Task: estimate the r²SCAN+rVV10 result for monoclinic TlF₄ (C2/m).
Answer: density of states effective mass of holes 14 m₀, N_v at 300 K 1.3e+21 cm^-3 and valence-band separation E_v1 − E_v2 0.00 eV

Q: What does r²SCAN+rVV10 give for orthorhombic RaH₄P₂O₄ (Ccce)?
A: The density of states effective mass of holes is 2.8 m₀, the N_v at 300 K is 1.2e+20 cm^-3 and the valence-band separation E_v1 − E_v2 is 0.04 eV.

Task: estimate the r²SCAN+rVV10 result for Al2Si2O5(OH)4 (Cc).
Answer: density of states effective mass of holes 11 m₀, N_v at 300 K 9.8e+20 cm^-3 and valence-band separation E_v1 − E_v2 0.00 eV

Task: estimate the r²SCAN+U+rVV10 result for monoclinic CoSeO₃·H₂O (P2₁/c).
Answer: density of states effective mass of holes 7.1 m₀, N_v at 300 K 4.8e+20 cm^-3 and valence-band separation E_v1 − E_v2 within the VBM spin channel 0.00 eV

Q: What does r²SCAN+U+rVV10 give for monoclinic CoNi₂Br₆ (C2/m)?
A: The density of states effective mass of holes is 5.5 m₀, the N_v at 300 K is 3.3e+20 cm^-3 and the valence-band separation E_v1 − E_v2 within the VBM spin channel is 0.00 eV.

Q: What does r²SCAN+rVV10 give for monoclinic KOH·4H₂O (P2₁/c)?
A: The density of states effective mass of holes is 21 m₀, the N_v at 300 K is 2.5e+21 cm^-3 and the valence-band separation E_v1 − E_v2 is 0.00 eV.

Q: What does r²SCAN+rVV10 give for AgIrI4 (C2/m)?
A: The density of states effective mass of holes is 0.86 m₀, the N_v at 300 K is 2e+19 cm^-3 and the valence-band separation E_v1 − E_v2 is 0.47 eV.

Task: estimate the r²SCAN+rVV10 result for monoclinic Ca₂P₂S₆ (C2/m).
Answer: density of states effective mass of holes 5.5 m₀, N_v at 300 K 3.2e+20 cm^-3 and valence-band separation E_v1 − E_v2 0.00 eV

Q: What does r²SCAN+rVV10 give for PbN2Br2 (C2/m)?
A: The density of states effective mass of holes is 8.7 m₀, the N_v at 300 K is 6.4e+20 cm^-3 and the valence-band separation E_v1 − E_v2 is 0.87 eV.

Q: What does r²SCAN+rVV10 give for monoclinic GaHSe (Cm)?
A: The density of states effective mass of holes is 4.2 m₀, the N_v at 300 K is 2.1e+20 cm^-3 and the valence-band separation E_v1 − E_v2 is 0.60 eV.

Task: estimate the r²SCAN+rVV10 result for monoclinic CrNaGeS₃ (P2₁/m).
Answer: density of states effective mass of holes 1.9 m₀, N_v at 300 K 6.8e+19 cm^-3 and valence-band separation E_v1 − E_v2 within the VBM spin channel 0.18 eV

Q: What does r²SCAN+rVV10 give for monoclinic Ga₂Ca₃Cl₈ (C2/m)?
A: The density of states effective mass of holes is 8.4 m₀, the N_v at 300 K is 6.1e+20 cm^-3 and the valence-band separation E_v1 − E_v2 is 0.01 eV.

Q: What does r²SCAN+rVV10 give for InAlSe3 (C2/m)?
A: The density of states effective mass of holes is 4.3 m₀, the N_v at 300 K is 2.2e+20 cm^-3 and the valence-band separation E_v1 − E_v2 is 0.21 eV.

Q: What does r²SCAN+rVV10 give for Rh2Se2BrCl (Cm)?
A: The density of states effective mass of holes is 2.3 m₀, the N_v at 300 K is 8.6e+19 cm^-3 and the valence-band separation E_v1 − E_v2 is 0.30 eV.

Q: What does r²SCAN give for monoclinic V₂O₅ (C2/m)?
A: The density of states effective mass of holes is 7.0 m₀, the N_v at 300 K is 4.6e+20 cm^-3 and the valence-band separation E_v1 − E_v2 is 0.09 eV.

Task: estimate the r²SCAN+rVV10 result for monoclinic NiTeSe₂ (P2₁).
Answer: density of states effective mass of holes 2.0 m₀, N_v at 300 K 7e+19 cm^-3 and valence-band separation E_v1 − E_v2 0.41 eV